In6Si5 (R-3c); DFT (PBEsol); second-order elastic constant C44: 33.29 GPa; Hill-averaged Poisson ratio: 0.270; isotropic aggregate V_P: 4.470 km s⁻¹; polycrystalline transverse sound velocity: 2.509 km s⁻¹; Debye temperature from elastic constants: 290.4 K
SrGaB2S6 (R-3); SevenNet-0 (machine-learned potential); second-order elastic constant C44: 12.10 GPa; highest Γ-point phonon frequency of the simulation cell: 771.0 1/cm; Hill-averaged Poisson ratio: 0.399; isotropic aggregate V_P: 4.597 km s⁻¹; polycrystalline transverse sound velocity: 1.888 km s⁻¹; Debye temperature from elastic constants: 227.2 K